{"compound": "(111)-oriented CaAgPO4 surface", "space_group": "Cmcm", "method": "r2SCAN meta-GGA", "remark": "may be polar", "E_surf [J m⁻²]": 1.06}
{"compound": "(100)-oriented ZrAg3 surface", "space_group": "I4/mmm", "method": "r2SCAN meta-GGA", "E_surf [J m⁻²]": 1.34}